formula & space group & case & method & remark & electronic density of states near the Fermi level (within about 0.4 eV) [states/eV per atom] \\
\hline
tetragonal Ru$_6$NbTa & P4/mmm & - & GGA-PBEsol & - & 1.071 \\
cubic GaIrLi$_2$ & F-43m & Si substitutional on Ga, on 1 of 8 sublattice sites & DFT-LDA & - & 0.301 \\
trigonal ZrHf$_2$Se$_5$Te & P3m1 & Sb substitutional on Te, on 1 of 4 sublattice sites & r2SCAN+rVV10 & - & 0.162 \\
monoclinic Sn$_2$PbCa & P2/m & - & GGA-PBEsol & doubtful & 0.456 \\
orthorhombic ZrAs$_2$ (zirconium diarsenide) & Pnma & neutral Zr vacancy, simulation box of 24 atoms & r²SCAN & - & 0.302 \\
cubic PdSe$_2$ (palladium diselenide) & Pa-3 & - & r²SCAN & - & 0.547 \\
rhombohedral InBP$_2$ & R3m & Si substitutional on P (4-fold site), on 1 of 14 sublattice sites & GGA-PBE & - & 0.181 \\
Mo3ReTe8 & Pmm2 & neutral Te vacancy (site 4 of 4), 24-atom cell & r2SCAN+rVV10 & - & 0.348 \\